First-principles data

## Ta₂Te (tantalum telluride) (P3̄m1), (0001) facet
r²SCAN+rVV10 results
workfunction: 4.53 eV

## Mg-Pt compound MgPt₅ (Cmmm), (010) facet
DFT-r2SCAN results
workfunction: 5.50 eV

## Sc₂Hf₃N₄ (scandium hafnium nitride) (P3̄m1), (101̄2) facet
DFT-r2SCAN results
workfunction: 3.03 eV

## Ti-Rh-Al compound Ti₂Rh₅Al (Pbam), (201) facet
DFT-r2SCAN results
workfunction: 4.71 eV